Calculated properties

Formula, Space group, System, Theory, Energy in PBE above the mixture of its competing phases [meV per atom]
hexagonal ThRu3Si2, P6/mmm, compare: mixture, PBE against the same mixture, 46
tetragonal Ca2Pd8As, P4/mmm, compare: mixture, PBE against the same mixture, 35